r2SCAN+U and HSE06 run on ZnFeTi(PO4)3 (R3c) finished: maximum e33 over all directions = 0.21 C/m2, highest longitudinal piezoelectric charge constant d = 1.3 pC/N, largest piezoelectric shear constant d = 1.2 pC/N, unsigned hydrostatic piezo coefficient dh = 0.6 pC/N, highest longitudinal piezoelectric coefficient g = 13.9 mV m/N, square of the maximum thickness-mode electromechanical coupling factor = 0.2 %
r²SCAN run on BeSeO3·H2O (P212121) finished: mean vibrational wavenumber of the Be sublattice = 659 cm^-1, mean vibrational wavenumber of the H sublattice = 1670 cm^-1, mean vibrational wavenumber of the Se sublattice = 262 cm^-1, mean vibrational wavenumber of the O sublattice = 460 cm^-1
r²SCAN run on La6Au2Al (Immm), Al 2p core level, reference: aluminium, in space group 225 finished: binding energy EB (EF = 0) = 71.76 eV, XPS chemical shift = -0.94 eV, initial-state component of the XPS chemical shift = -0.78 eV, final-state part of the XPS binding energy shift = -0.16 eV
r2SCAN+rVV10 run on Cs2NaHoCl6 (Fm-3m) finished: root-mean-square displacement of Cs along one axis at 0 K = 0.053 angstrom, root-mean-square displacement of Na along one axis at 0 K = 0.067 angstrom, root-mean-square displacement of Ho along one axis at 0 K = 0.037 angstrom, root-mean-square displacement of Cl along one axis at 0 K = 0.071 angstrom
HSE06 with spin–orbit coupling run on Ca6Si2NF (Fm-3m), mobile electrons finished: maximum S²σ/τ at 300 K = 4.7 ×10¹⁰ W/(m K² s), maximum S²σ/τ at 600 K = 13 ×10¹⁰ W/(m K² s), maximum S²σ/τ at 900 K = 23 ×10¹⁰ W/(m K² s)
r²SCAN run on Hf6Al2N (Fm-3m) finished: avg. on-site spring constant k of Hf = 156 N/m, avg. on-site spring constant k of Al = 97 N/m, avg. on-site spring constant k of N = 191 N/m
r2SCAN+rVV10 run on ZrSe2S (P21/m), T/K = 300 finished: median speed of the phonons responsible for heat conduction along the hardest heat-flow direction = 1.6 km/s, median relaxation time of heat-carrying phonons along the lowest-κ direction = 97 ps
r2SCAN+rVV10 run on Ag2ZnSnTe2S2 (Fmm2) finished: phonon free energy at 50 K = 24 meV atom⁻¹, phonon free energy at 100 K = 17 meV atom⁻¹, phonon free energy at 200 K = -10 meV atom⁻¹, phonon free energy at 298 K = -49 meV atom⁻¹, phonon free energy at 600 K = -209 meV atom⁻¹, phonon free energy at 1000 K = -482 meV atom⁻¹
r2SCAN+rVV10 run on Sc2Te3 (R-3), at 600 K finished: phonon frequency below which 50% of the heat is carried = 39 cm^-1, phonon frequency below which 90% of the heat is carried = 80 cm^-1
r2SCAN+U run on ZnMnSnO4 (P4122) finished: mean vibrational wavenumber of the Zn sublattice = 173 cm^-1, mean vibrational wavenumber of the Mn sublattice = 199 cm^-1, mean vibrational wavenumber of the Sn sublattice = 210 cm^-1, mean vibrational wavenumber of the O sublattice = 433 cm^-1
r2SCAN+rVV10 run on Mg2Ga2Te5 (P-3m1), T/K = 300 finished: median mean free path of heat-carrying phonons = 21 nm, median group velocity vg of the heat carriers = 1.7 km/s, thermal-conductivity-weighted median phonon lifetime = 13 ps
HSE06 with spin–orbit coupling run on chalcopyrite CdSnAs2 (I-42d), mobile electrons finished: peak τ-scaled power factor σS²/τ at 900 K under the constraint abs(S) ≥ 100 μV K⁻¹ = 3.3 ×10¹⁰ W/(m K² s)
r2SCAN with spin–orbit coupling run on In4SeS5 (Pmmn) (remark: The undoped crystal's own electrons and holes change the coefficient by 10 μV/K or more up to 10¹⁹ per cm³ at 900 K, and the second set's often at heavier doping and lower temperature too. Those values hang on the gap, and on giving electrons and holes the same relaxation time. r2SCAN usually makes a gap too narrow. HSE06 gives these bands a gap of 1.27 eV) finished: Seebeck coefficient S of the undoped material at 600 K = -537 μV K⁻¹, Seebeck coefficient S of the undoped material at 900 K = -374 μV K⁻¹
r2SCAN+rVV10 run on Rb2CuTaSe4 (Fddd) finished: root-mean-square displacement of Rb along one axis at 0 K = 0.056 angstrom, root-mean-square displacement of Cu along one axis at 0 K = 0.053 angstrom, root-mean-square displacement of Ta along one axis at 0 K = 0.034 angstrom, root-mean-square displacement of Se along one axis at 0 K = 0.049 angstrom
r²SCAN run on ScTiSbO6 (P-31c), T/K = 600 finished: median mean free path of heat-carrying phonons = 19 nm, median group velocity vg of the heat carriers = 3.7 km/s, thermal-conductivity-weighted median phonon lifetime = 4.3 ps
r²SCAN run on Cu2CdSiS4 (I-42m) finished: powder SHG coefficient = 3.60 pm/V, max. d_SHG (all polarizations parallel) = 4.92 pm/V, Miller's delta = 0.018 pm/V